DFT results

DFT-r2SCAN run on Nb2Pd3S8 (space group Pbam, no. 55) finished: mass per unit volume = 4.67 g/cc, signed distance to the hull of all other phases (positive above) = -17 meV atom⁻¹, atomization energy per atom = 4.58 eV atom⁻¹
DFT-HSE06 run on GeBr2 (space group P-3m1) finished: calculated smallest valence-to-conduction band separation at the same k-point = 2.92 eV